Calculated properties

compound	space group	case	theory	computed largest eigenvalue gap in the neighborhood of the Fermi level [eV]	computed gap between the highest occupied and lowest unoccupied levels [eV]
HfSnTe4	I-4, no. 82	neutral V_Hf, under -1.2% of biaxial strain in the (001) plane, 30-atom cell	HSE06	0.756	0.756